DFT results

| Crystal | System | Theory | Remark | Cation interlayer relaxation Δd_1,2 vs. bulk (counted from the surface inward, top and bottom averaged) [%] | Cation interlayer relaxation Δd_2,3 vs. bulk (counted from the surface inward, top and bottom averaged) [%] | Cation interlayer relaxation Δd_3,4 vs. bulk (counted from the surface inward, top and bottom averaged) [%] | Cation interlayer relaxation Δd_4,5 vs. bulk (counted from the surface inward, top and bottom averaged) [%] |
|---|---|---|---|---|---|---|---|
| a free-standing (110) film of 8 cation layers cut from monoclinic (P21/c) ZrO2 | bare | r²SCAN+rVV10 | this method missed its lab check | -16.5 | 7.4 | -5.4 | 3.2 |